Simulation summary

CuNiZr (Cmcm, No. 63), neutral V_Cu, copper chemical potential at its upper limit / r2SCAN / formation energy without structural relaxation 1.64 eV / Δμ_tot 0.0 μB
BaMg3TiN4 (Cm), Mg on Ti's site, in the growth that favours it most / r2SCAN with HSE06 band edges (remark: further charges may be stable) / defect formation energy at the valence band maximum (q = -1) 3.00 eV / defect formation energy at the valence band maximum (q = -2) 4.05 eV
CdGeAsP (I-42d), random alloy / r2SCAN+rVV10 / V/N 23.5 Å^3/atom
β-silicon carbide, K_Si, under the most favorable growth conditions for the defect / r2SCAN with HSE06 band edges / defect formation energy E^f for a mid-gap Fermi level 9.12 eV
Hg5Se4S (R3m), (01-12) surface, ending in half a plane of Hg over Se, Hg, Se, Hg, Se, Hg and S and, on the other side, ending in half a plane of Hg over Se, Hg and S / r2SCAN+rVV10 / mean surface excess energy per unit area 0.46 J/m^2 / mean tensile surface stress averaged over in-plane directions 0.1 N/m
strontium titanate (SrTiO3) (Imma, No. 74), Ti_i / DD-RSH-CAM (remark: By its imaginary polar vibration the perfect crystal would distort at 0 K, and these numbers are for the undistorted form) / (+4/+3) defect level above the top of the valence band 2.81 eV / (+4/+3) defect level below the bottom of the conduction band 1.50 eV
diamond-cubic germanium (Fd-3m, No. 227), Mo_i, under the most favorable growth conditions for the defect / r2SCAN with HSE06 band edges / defect formation energy E^f for a mid-gap Fermi level 4.39 eV
La2Fe2Si2C (C2/m), (001) surface, ending in La over Si / r2SCAN / isotropic surface stress f (tensile positive) 0.9 N/m